formula; system; functional; remark; result
gaseous S(OH)2; name: dihydroxosulfur; G0W0@ωB97X-D3(BJ)//ωB97X-D3(BJ); not checked against measurements; "binding energy of occupied level 8 (counted from the highest, with levels of like energy grouped) 22.8 eV; binding energy of occupied level 9 (counted from the highest, with levels of like energy grouped) 32.2 eV; binding energy of occupied level 10 (counted from the highest, with levels of like energy grouped) 33.4 eV"
gaseous GaMe(NMe3); name: methyl(trimethylamine)gallium; G0W0@ωB97X-D3(BJ)//ωB97X-D3(BJ); not checked against measurements; "binding energy of occupied level 8 (counted from the highest, with levels of like energy grouped) 16.5 eV; binding energy of occupied level 9 (counted from the highest, with levels of like energy grouped) 16.8 eV; binding energy of occupied level 10 (counted from the highest, with levels of like energy grouped) 20.3 eV; binding energy of occupied level 11 (counted from the highest, with levels of like energy grouped) 21.0 eV; binding energy of occupied level 12 (counted from the highest, with levels of like energy grouped) 23.4 eV; binding energy of occupied level 13 (counted from the highest, with levels of like energy grouped) 23.5 eV"
gaseous AlMe2Br; name: bromodimethylaluminium; G0W0@ωB97X-D3(BJ)//ωB97X-D3(BJ); not checked against measurements; binding energy of occupied level 8 (counted from the highest, with levels of like energy grouped) 23.6 eV